Computed values

| compound | symmetry | case | theory | Mössbauer quadrupole splitting of iridium [mm/s] | main component Vzz of the EFG tensor at Ir [×10²¹ V/m²] | ηQ(Ir) |
|---|---|---|---|---|---|---|
| Zr3Ir2CuZn2Al | Amm2 | 193Ir Mössbauer spectrum | r²SCAN | 5.87 | 38.0 | 0.13 |